Simulation summary

RPBE//r2SCAN+rVV10 predicts that the removal of one surface atom as InBr3(g) on surface obtained by adsorbing 7.7 HBr per nm² on bare a-InGaZnO4 (1.16 nm² supercell) (remark: not checked against measurements; a rebuilt layer, which a real surface needn't reach; an upper bound; one patch of a glass that a learned potential made) has a removal energy (at the easiest site found, with any ligands taken from the surface) of 0.63 eV. r2SCAN+rVV10 gives HNEtMe adsorbed on amorphous SiO2 with 4.1 OH per nm² (not dissociated, surface concentration 0.69E14 cm-2) (remark: one small patch, and a learned potential made the glass; the surface is metastable, as it has a lower form; at best metastable, as a reacted form is lower in r2SCAN+rVV10) a shortest hydrogen bond (O-H···N, from the surface's H to the acceptor) of 1.48 Å and a largest change in C-N bond length on adsorption of 0.018 Å. HSE06-D3(BJ)//r2SCAN+rVV10 predicts that the reaction O-H* + Ru(EtCp)2 → O-Ru(EtCp)* + EtCpH (Ru(EtCp)2 = bis(ethylcyclopentadienyl)ruthenium) at a full inhibitor layer of acetylacetone (enol) (bound by Hacac + OH* → C5H7O2* + H2O; 3.3 per nm²), less one molecule per cell, on a-HfO2 (6.7 OH/nm²) (surface cell area 1.19 nm²) (remark: not checked against measurements; one patch of a glass that a learned potential made; the separated products may be too high) has a reaction energy (from the separated reactants to the separated products) of 1.43 eV. PBEsol on HSE06 geometries predicts that interstitial Nb in diamond cubic Si [Fd-3m] (charge +1, spin 1, about C3v symmetry, nucleus: Si with 4 Si at 2.35 to 2.36 Å, 4.52 Å from the atom with the most spin, mean of 3 alike) (remark: sensitive to the k-mesh) has a net spin on the atom (in its Voronoi cell) of 0.009 electrons. r2SCAN+rVV10 gives the band of the rock of CH3 bonded to C (mixed with the C-C stretch of CH3 bonded to C; the lower in wavenumber of 2 such; one mode per cell) at the reacting site after the step EtSH → SEt* + H* (EtSH dissociates at a bond to H) on bare ruthenium (0001) substrate (1.0 nm² surface cell) (remark: not checked against measurements; the product may have lower forms) an infrared intensity (per cell, field normal to the surface) of 4.4 km/mol. HSE06-D3//r2SCAN+rVV10 gives atomic Cl adsorbed on GaN(0001), with three Cl for every four top Ga atoms (coverage 0.95 per nm², reacted: on 1 Ga, Cl came loose from the slab, and in the surface 4 Ga-Cl bonds opened and 1 Ga-Cl bond formed) (remark: not checked against measurements; the slab has an unscreened polarization field; other products may be lower) a reactive adsorption energy from the gas (negative if exothermic) of -0.84 eV. HSE06 on r2SCAN+rVV10 geometries gives a free-standing (112) slab of tetragonal (P42/nmc) ZrO2 with 8 cation layers (hkl for a 3.6 × 3.6 × 5.2 Å cell, surface substitution of 1 × (2 N for 3 O) per 37 Å² cell per side) (remark: not checked against measurements; it may have no barrier to the lower form; only metastable) a surface energy (mean of both faces, relative to the crystal and free NH3 and H2O at 0 K) of 3.25 J/m2, an energy relative to the bulk monoclinic (P21/c) phase and free NH3 and H2O at 0 K of 1033.6 meV per cation, an energy change from the bare film (per 3 O replaced by 2 N, taking up NH3 and giving off H2O, negative if favorable) of 3.807 eV, a magnitude of the difference between its faces' vacuum levels of 0.19 eV and a change in ionisation energy from the bare film (from the bulk band edge, mean of both faces) of -0.27 eV. r2SCAN+rVV10 gives the reaction O-H* + HfCl4 → O-HfCl3* + HCl at a full inhibitor layer of 3-hexyne (bound by hexyne + H* → C6H11*; 2.8 per nm²), less one molecule per cell, on Cu2O(100) with 5.6 bridging OH per 100 Å² (model for the native oxide on copper) (surface cell area 1.43 nm²) (remark: an unconfirmed saddle; other bonds change too) a Bader charge of the reacting O atom at the transition state of -1.24 e, a Bader charge of the reacting H atom at the transition state of 0.43 e, a Bader charge of the reacting Hf atom at the transition state of 2.53 e and a Bader charge of the reacting Cl atom at the transition state of -0.49 e. DFT-PBEsol predicts that Al on Mo's site at the ⟨100⟩ edge dislocation in Mo [Im-3m] (Burgers vector ⟨100⟩, line along ⟨011⟩, glide plane (011), one defect per 8.9 Å of line) (remark: the same calculation in r2SCAN missed its lab check in other metals) has a binding energy to the dislocation (positive if they attract) of 0.80 eV. scalar-relativistic ωB97M-V predicts that an isolated pair of neutral Ge and Xe atoms (lowest electronic state found, relative to the separate atoms) (remark: not checked against measurements) has an interaction energy (2.2 Å apart) of 2.229 eV, an interaction energy (2.4 Å apart) of 0.932 eV, an interaction energy (2.6 Å apart) of 0.312 eV, an interaction energy (2.8 Å apart) of 0.031 eV and an interaction energy (3 Å apart) of -0.081 eV. rev-vdW-DF2 predicts that CH3CH2C on N-terminated ε-TaN(10-11) has a net Bader charge on the adsorbate of -1.12 e, a work function change on adsorption (one adsorbate per 1.12 nm²) of -0.30 eV and a highest harmonic wavenumber of the adsorbate of 3007 cm-1. r2SCAN+rVV10 predicts that Pt_5 cluster on uncovered β-Si3N4(0001) (most stable 3D or vertical isomer) (remark: the surface is metastable, as it has a lower form) has a shortest Pt-Pt distance within the cluster of 2.45 Å, a shortest distance to a surface N atom of 2.02 Å, a net Bader charge on the cluster of -0.94 e, a net Hirshfeld spin moment on the cluster of 1.7 μB and an adhesion energy against the free cluster frozen in this shape (positive if bound) of 13.13 eV. DFT (r2SCAN) predicts that Si DB with Si_2O backbonding near the HfO2/Si(001) interface (0.6 Å into the Si from interface 2, the lower (001) face of Si against HfO2, total charge +1, reaction: Si-H → bare Si + H in a nearby bond) (remark: one path at one site in one model; only H's modes are counted; the same calculation in HSE06 missed its lab check) has a zero-point correction to the forward barrier (with hydrogen) of -0.062 eV, a zero-point correction to the forward barrier (with deuterium) of -0.044 eV, a zero-point correction to the reverse barrier (with hydrogen) of -0.058 eV, a zero-point correction to the reverse barrier (with deuterium) of -0.041 eV, a zero-point correction to the reaction energy (with hydrogen) of -0.005 eV and a zero-point correction to the reaction energy (with deuterium) of -0.003 eV.